1. Ge, substitutional Cu, at the measured lattice, charge -1, spin 1, about C3v symmetry, nucleus: Ge with 4 Ge at 2.45 to 2.46 Å, 6.15 Å from the atom with the most spin, mean of 6 alike: r2SCAN on HSE06 geometries (remark: the ground state is unsure; probably depends on the cell's size; sensitive to the k-mesh; the isotropic part lacks core polarization) isotropic ⁷³Ge hyperfine coupling a -3.25 MHz, axial ⁷³Ge hyperfine coupling b (A∥ = a + 2b) -1.02 MHz
2. zinc-blende SiGe (space group F-43m), Se on Si's site, an ordered alloy, charge +1, spin 1/2, about Td symmetry, nucleus: Ge with 4 Si at 2.40 Å, 6.6 Å from the atom with the most spin, mean of 12 alike: r2SCAN on HSE06 geometries (remark: the isotropic part lacks core polarization) isotropic ⁷³Ge hyperfine coupling a -2.52 MHz, axial ⁷³Ge hyperfine coupling b (A∥ = a + 2b) 0.00 MHz
3. rutile GeO2 (space group P42/mnm), Tc on Ge's site, charge +1, spin 1, about C2h symmetry, nucleus: Ge with 6 O at 1.85 to 1.91 Å, 3.48 Å from the atom with the most spin, mean of 4 alike: DFT-HSE06 (remark: the ground state is unsure; the isotropic part lacks core polarization) isotropic ⁷³Ge hyperfine coupling a -1.97 MHz, axial ⁷³Ge hyperfine coupling b (A∥ = a + 2b) -0.20 MHz
4. β-Si3N4, Ge-Hf pair (Ge(Si)–Hf(Si)), charge -1, spin 1/2, about C1 symmetry, nucleus: Ge with 4 N at 1.79 to 1.83 Å, part of the defect, 3.33 Å from the atom with the most spin: r2SCAN on HSE06 geometries (remark: this charge is never the stable one; the isotropic part lacks core polarization) isotropic ⁷³Ge hyperfine coupling a -0.10 MHz, axial ⁷³Ge hyperfine coupling b (A∥ = a + 2b) -0.13 MHz